Computed values

When an As vacancy near the Al2O3/Ga-terminated GaAs(001) interface (d = 4.7 Å from interface 1 on the GaAs side, upper GaAs (001) face with cation termination contacting Al2O3, 4×Ga coordination) is calculated with HSE06 (remark: one site in one model; a metastable level; this method missed its lab check), the +1/0 trap level above the GaAs valence band edge is 0.71 eV, the depth of the (+1/0) level below the GaAs conduction band minimum is 0.54 eV, the +1/0 CTL referenced to the VBM of amorphous Al2O3 is 3.46 eV, the (+1/0) charge transition level below the CBM of amorphous Al2O3 is 1.98 eV, the 0/-1 trap level above the GaAs valence band edge is 0.66 eV and the depth of the (0/-1) level below the GaAs conduction band minimum is 0.58 eV.